Compound; Symmetry; Method; C24 [GPa]; C25 [GPa]; C26 [GPa]; C34 [GPa]; C35 [GPa]; C36 [GPa]
Na6P4O10·4H2O; P-1; r²SCAN; 3.2; 1.0; 1.1; -7.8; -1.7; 3.8